We ran r2SCAN meta-GGA on TaRu₅Ga₄ (space group P4/mmm) and found that its imaginary part of the interband dielectric function at 3 eV is 16 and its imaginary part of the interband dielectric function at 5 eV is 9.6.
We ran r2SCAN meta-GGA on InGaSn (space group I4mm) and found that its mean atomic volume is 23.9 A^3/atom.
We ran r2SCAN meta-GGA on Ba2Ag4InGa3 (space group P-4m2) and found that its formation energy per atom is -0.31 eV per atom.
We ran r2SCAN meta-GGA on SrAl₂Si₂ (space group P6₃/mmc) and found that its calculated band-gap energy is 0.00 eV.
When Tl₂PdPt₃S₆ (space group P3̄m1) is calculated with r2SCAN meta-GGA, the mean Bader basin volume V_Bader of Tl is 27.4 Å^3, the mean Bader basin volume V_Bader of Pd is 14.8 Å^3, the mean Bader basin volume V_Bader of Pt is 18.8 Å^3 and the mean Bader basin volume V_Bader of S is 22.6 Å^3.
We ran r2SCAN meta-GGA on LaRuIr₂Al₄ (space group R3̄m) and found that its mean Bader basin volume V_Bader of La is 23.8 Å^3, its mean Bader basin volume V_Bader of Ru is 20.9 Å^3, its mean Bader basin volume V_Bader of Ir is 31.7 Å^3 and its mean Bader basin volume V_Bader of Al is 7.7 Å^3.
We ran r2SCAN meta-GGA on BaAuH₂ (space group P2₁/c) and found that its electron m* (∥ a) is 0.51 m_e, its electron effective mass along [010] is 0.85 m_e and its effective mass of electrons along the ab-plane normal is 3.1 m_e.
When Ti₄Ni₂C (space group Fd3̄m) is calculated with r2SCAN meta-GGA, the mean Bader basin volume V_Bader of Ti is 10.4 Å^3, the mean Bader basin volume V_Bader of Ni is 18.3 Å^3 and the mean Bader basin volume V_Bader of C is 13.3 Å^3.
When Tl2InP2S7 (space group C2/m) is calculated with r²SCAN+rVV10 shifted to the HSE06 gap, the static refractive index n(0) is 2.47, the electronic dielectric constant is 6.09, the n(589 nm) is 2.63, the static electronic birefringence is 0.132, the double refraction for 589 nm light is 0.161 and the direct optical absorption onset E_onset at 1 μm⁻¹ is 2.72 eV.
We ran r2SCAN meta-GGA on LaSc₂Zn (space group P4/mmm) and found that its wavelength of the dip in reflectivity is 620 nm and its reflectance R(λ_dip) is 55 %.
When LiMgCoF₆ (space group P4₂nm) is calculated with r²SCAN+U, the hole effective mass along the c axis is 16 m_e.
When CaLa₂Pt (space group Cmcm) is calculated with r2SCAN meta-GGA, the unscreened Drude ħω_p is 2.44 eV, the lowest of the three principal unscreened plasma energies is 2.28 eV, the lowest-energy plasmon is 10.63 eV, the plasmonic figure of merit −ε′/ε″ at 633 nm is 0.49, the solar absorptance α_s (opaque) is 39 % and the visible light transmittance of a 10 nm film is 34 %.
We ran r²SCAN shifted to the HSE06 gap on bismuth tantalate (space group Pnna) and found that its static refractive index n(0) is 2.23, its electronic dielectric constant is 4.96, its n(589 nm) is 2.29, its static electronic birefringence is 0.032, its double refraction for 589 nm light is 0.037 and its ν_d is 26.
We ran r2SCAN meta-GGA on Mg4PdZn3 (space group P4/mmm) and found that its EFG tensor eigenvalue V_zz for Pd is 1.62 ×10²¹ V/m², its asymmetry parameter η of the Pd EFG tensor is 0.00, its magnitude of the Pd quadrupole coupling constant is 25.9 MHz and its highest-frequency Pd NQR line is 7.76 MHz.
When CaCeBi (space group I4/mmm) is calculated with r²SCAN+rVV10, the mean atomic volume is 31.4 A^3/atom.
We ran r²SCAN+rVV10 on Rb₂NdPuTe₄ (space group P2/m) (remark: 4f levels left out) and found that its distance to the convex hull is 0.0 meV atom⁻¹, its ρ_calc is 5.73 g/cc and its total magnetization excluding 4f moments is 0.00 μB per formula unit.
We ran r²SCAN+rVV10 on TlSrScCl₆ (space group P3̄1c) and found that its formation energy per atom is -2.33 eV per atom.
We ran r2SCAN meta-GGA on AgInTiS3 (space group Cmcm) and found that its formation energy per atom is -0.91 eV per atom.
We ran r²SCAN+U on Ni2CoO2(BO3) (space group Pbam) and found that its saturation magnetisation μ_0M_s is 0.29 T.
When Sc2PtSi3 (space group Fmmm) is calculated with r2SCAN meta-GGA, the volume-normalised absorption cross-section of a small spherical particle in water over 400–700 nm is 12 μm²/μm³ and the volume-normalised absorption cross-section of a small spherical particle in water over 700–1350 nm is 5.5 μm²/μm³.
We ran r²SCAN+U on CaUNbO₆ (space group P3̄1c) and found that its electron eff. mass (ab plane) is 6.1 m_e and its effective electron mass in the c direction is 16 m_e.
When Sc₄CSe₂S (space group P2/m) is calculated with r2SCAN meta-GGA, the L* is 60, the a* is -4, the CIELAB b* (+ yellow, − blue) is -2 and the CIELAB chroma is 4.
We ran r2SCAN meta-GGA on Nb₈RhSi₂Sb₄ (space group I4̄2m) and found that its volume-normalised absorption cross-section of a small spherical particle in water over 400–700 nm is 13 μm²/μm³ and its volume-normalised absorption cross-section of a small spherical particle in water over 700–1350 nm is 4.0 μm²/μm³.
When CaMnSiO₄ (space group Cmcm) is calculated with r²SCAN+U, the mean Bader basin volume V_Bader of Ca is 11.4 Å^3, the mean Bader basin volume V_Bader of Mn is 12.1 Å^3, the mean Bader basin volume V_Bader of Si is 2.8 Å^3 and the mean Bader basin volume V_Bader of O is 15.1 Å^3.